First-principles data

DFT (r2SCAN) gives the (20-21) facet of YMn2O6 (P-31m) a specific surface energy of 0.74 J/m2.

r²SCANh gives Dy(OH)2Br (P21/m) (remark: 4f levels left out) a calculated band gap Eg of 5.15 eV.

hybrid DFT (HSE06) predicts that MgHg2CdS4 (I-42m) has a calculated minimum direct band gap of 1.73 eV.

DFT (r2SCAN) gives the (102) surface of InTa3O9 (P21/m) a specific surface energy of 0.96 J/m2.